DFT results

reconstructed amorphous InGaZnO4 with OH, then OH replaced by Br at 3.4 per nm², recoil ejection of Zn from the surface, 0 K, 1.16 nm² cell, Zn kicked outward along the normal, 3 Zn-O and 1 Zn-Br bonds to the surface, 1.80 Å below the topmost atom by r2SCAN molecular dynamics (remark: not checked against measurements; it probably has to squeeze past another atom; a learned potential made the glass; from the kinematics of one elastic head-on hit from behind, so not a sputtering threshold) => minimum He ion energy to give the threshold recoil 59.7 eV, minimum Ne ion energy to give the threshold recoil 18.0 eV, minimum Ar ion energy to give the threshold recoil 13.8 eV, minimum Kr ion energy to give the threshold recoil 13.2 eV, minimum Xe ion energy to give the threshold recoil 14.6 eV, minimum electron energy to give the threshold recoil 299 keV